compound	space group	system	functional	²⁷Al quadrupolar coupling constant [MHz]	spin density integrated over the atom's Voronoi cell [electrons]
α-Al2O3	R-3c	indium-on-aluminum substitution (InAl), charge +1, spin 1/2, about C1 symmetry, nucleus: Al with 6 O at 1.85 to 1.97 Å, 3.23 Å from the atom with the most spin	r2SCAN on HSE06 geometries	-2.10	-0.003
w-AlN	-	aluminum vacancy (VAl), charge 0, spin 3/2, about C3v symmetry, nucleus: Al with 4 N at 1.86 to 1.91 Å, 3.13 Å from the atom with the most spin, mean of 3 alike	DD-PBE0 on HSE06 geometries	4.05	-0.002